{"formula": "CuSnZn2O4", "sg": "C2/m", "case": "(001) plane strained biaxially by +0.75%", "xc": "GGA-PBE", "d_max from Sn to its first coordination shell [Å]": 2.141, "lattice strain Δd/d_0 of the (001) planes [%]": -0.549}
{"formula": "ZrTaC2", "sg": "R-3m", "xc": "GGA-PBE", "lattice parameter a [Å]": 3.241, "c lattice constant [Å]": 31.82, "D_calc [g cm⁻³]": 10.20, "mean nearest-neighbour (NN) spacing [Å]": 2.275}